| formula | system | theory | remark | photon energy of vertical emission on electron capture at charge -1, if radiative [eV] | vertical photoionisation energy for electron release from charge state -2 [eV] |
|---|---|---|---|---|---|
| baddeleyite-type HfO2 | substitutional cobalt impurity at the hafnium site (Co_Hf), overall spin moment 4 μB when the defect charge is -1, 3 μB when it is -2 | DD-r²SCAN | such values missed their lab check | 2.99 | 5.03 |